DFT results

* O-vacancy–2H complex near the interface of an Al2SiO5 overlayer on GaN(0001), Ga-face (0001) GaN/a-Al2SiO5 interface 1, 0.8 Å into the Al2SiO5: r2SCAN meta-GGA (remark: one site in one model; a lower structure may be missing; the passivant doesn't stay bonded at the defect; its depth differs with its charge; not checked against measurements) binding energy (positive if bound) relative to 2 separate atoms of interstitial H 2.8 Å into the amorphous Al2SiO5 (Fermi level at the VBM of GaN) -2.32 eV